First-principles data

Calculations on the reaction [C2H2N3]* + HfCl4 → Cl* + [C2H2N3]HfCl3 at a full inhibitor layer of 1,2,4-triazole (bound by triazole + OH* → C2H2N3* + H2O; 3.4 per nm²) on amorphous SiO2 with 4.1 OH per nm² (1.45 nm² cell, gas at 10 Pa) with transition-state theory on ωB97M-V//r²SCAN+rVV10 (remark: not checked against measurements; an unconfirmed saddle; one patch of a glass that a learned potential made; the slab has a lower form; with estimated vibrations) yield a log10 of the net rate per site in s⁻¹, ignoring competing reactions (150 °C) of -10.3, a log10 of the net rate per site in s⁻¹, ignoring competing reactions (250 °C) of -5.9 and a log10 of the net rate per site in s⁻¹, ignoring competing reactions (350 °C) of -3.0.